Calculations on the TiWN (11-20) surface in P3m1 (7.5 Å film) with revPBE (remark: doubtful: it includes the strain energy of another functional's geometry) yield a surface energy σ of 2.53 J m⁻². With AM05, we obtain for the CoNiGeSi (010) surface in Pmn21 (16.0 Å film) (remark: doubtful: it includes the strain energy of another functional's geometry) a surface energy σ of 2.46 J m⁻². With PET-OMAD-S (machine-learned potential), we obtain for the Ga2AlP3 (11-20) surface in P3m1 (7.8 Å film) a surface energy σ of 0.92 J m⁻². Calculations on the YLiSi (10-10) surface in P-62m (12.0 Å film) with PBEsol yield a surface energy σ of 1.47 J m⁻². With PBE, we obtain for the ThCr2Si2-type BaPd2As2 (100) surface in I4/mmm (4.5 Å film) a surface energy σ of 0.56 J m⁻². Calculations on the Ti3Sn (111) surface in Pm-3m (7.2 Å film) with PBE yield a surface energy σ of 1.45 J m⁻². Calculations on the TiGeSi (001) surface in C2/c (10.8 Å film) with PBE (remark: doubtful: it includes the strain energy of another functional's geometry) yield a surface energy σ of 1.63 J m⁻². Calculations on the (010) surface of Al2PAs in Cm (6.0 Å film) with PBE+D3 (remark: doubtful: it includes the strain energy of another functional's geometry) yield a surface energy σ of 1.07 J m⁻². With Stillinger-Weber (force field), we obtain for the Cd3SeTe2 (010) surface in Imm2 (6.9 Å film) a surface energy σ of 0.61 J m⁻². With LDA, we obtain for the GaBP2 (11-20) surface in R3m (7.1 Å film) (remark: doubtful: it includes the strain energy of another functional's geometry) a surface energy σ of 0.84 J m⁻². With PET-MAD-S 1.6 (machine-learned potential), we obtain for the Al2CTe (11-20) surface in R3m (9.1 Å film) a surface energy σ of 0.49 J m⁻². Calculations on the ordered Ga0.5Al0.5Bi (11-20) surface in P3m1 (4.5 Å film) with PBEsol yield a surface energy σ of 0.37 J m⁻². Calculations on the (001) surface of W2MoSi6 in C222 (19.8 Å film) with PBE (remark: doubtful: it includes the strain energy of another functional's geometry) yield a surface energy σ of 1.98 J m⁻². Calculations on the ordered Hf0.5Ti0.5O2 (001) surface in P2/c (10.2 Å film) with PBE yield a surface energy σ of 1.06 J m⁻². With CHGNet 0.3.0 (machine-learned potential), we obtain for the 2H-LiNbS2 (11-20) surface (8.3 Å film) a surface energy σ of 0.83 J m⁻². With PBEsol, we obtain for the (100) surface of WAs2 in C2/m (15.8 Å film) a surface energy σ of 1.37 J m⁻². With LDA, we obtain for the barium diselenide (010) surface in C2/c (12.0 Å film) a surface energy σ of 0.69 J m⁻². Calculations on the (001) surface of orthorhombic PtSi in Pnma (5.9 Å film) with LDA (remark: doubtful: it includes the strain energy of another functional's geometry) yield a surface energy σ of 1.93 J m⁻². Calculations on the orthorhombic gadolinium scandate (100) surface (8.7 Å film) with MACE-MPA-0 (machine-learned potential) yield a surface energy σ of 1.22 J m⁻². Calculations on the (100) surface of FeB-type HfSi in Pnma (6.8 Å film) with PET-MAD-S 1.6 (machine-learned potential) yield a surface energy σ of 2.76 J m⁻². With PET-MAD-S 1.6 (machine-learned potential), we obtain for the (11-20) surface of In2CTe in R3m (5.9 Å film) a surface energy σ of 0.67 J m⁻². Calculations on the BaZnAsF (100) surface in P4/nmm (6.3 Å film) with PBE+D3(BJ) (remark: doubtful: it includes the strain energy of another functional's geometry) yield a surface energy σ of 0.83 J m⁻². With MACE-MPA-0 (machine-learned potential), we obtain for the Ti2MnCo (110) surface in P4/mmm (8.4 Å film) a surface energy σ of 2.25 J m⁻². With rSCAN, we obtain for the indium(III) nitride (10-10) surface (12.4 Å film) (remark: doubtful: it includes the strain energy of another functional's geometry) a surface energy σ of 1.38 J m⁻².